Computed values

At the MACE-MPA-0 (machine-learned potential) level, orthorhombic Ti<sub>4</sub>O<sub>7</sub>Te (space group Pmm2, no. 25) (remark: without LO-TO splitting) shows a highest optical phonon frequency at Γ of 636 cm^-1.
At the LDA level, trigonal HgAl<sub>2</sub>SiO<sub>6</sub> (space group P-3m1, no. 164) (remark: doubtful: it includes the strain energy of another functional's geometry) shows an enthalpy of formation of -2.29 eV per atom.